## low-density a-InGaZnO4 (ρ = 5.53 g/cm³), H atom (neighbours Ga at 1.63 Å (which has 3 O), In at 1.90 Å (4 O); nearest O at 2.64 and 2.70 Å) at an O vacancy holding one H (charge -1; as H on metal; the missing O was bonded to 1 In and 2 Ga; nearest metals Ga at 1.6 Å, In at 2.1 Å, Ga at 2.5 Å, Zn at 3.4 Å and In at 3.5 Å)
HSE06 on r2SCAN geometries results
remark: such values missed their lab check, which had only other elements; a learned potential made the glass; metals trap two of the electrons, and in HSE06 such forms are almost never as stable as charge +1; includes a lasting rearrangement of the glass
²H NMR quadrupolar coupling parameter C_Q: 0.091 MHz
EFG asymmetry parameter η: 0.16